Calculated properties

Within CCSD(T) with measured sublimation enthalpies, the reaction WCl6(g) + 3 HCOOH(g) → W(s) + 3 CO2(g) + 6 HCl(g) is found to have a change in enthalpy on reaction, ΔH, at 298 K of -0.57 eV.
the reaction Ni(CH2CHCH2)Cp(g) + 21 O3(g) → Ni(s) + 8 CO2(g) + 21 O2(g) + 5 H2O(g) was studied in CCSD(T) with measured sublimation enthalpies, where its change in enthalpy on reaction, ΔH, at 298 K equals -79.80 eV.